1. CoInSb (space group F-43m): SevenNet-0 (machine-learned potential) (remark: without LO-TO splitting) highest zone-center phonon 134 cm⁻¹
2. Ir7Pt (space group Fmm2): PET-OMat-S (machine-learned potential) (remark: without LO-TO splitting) highest zone-center phonon 189 cm⁻¹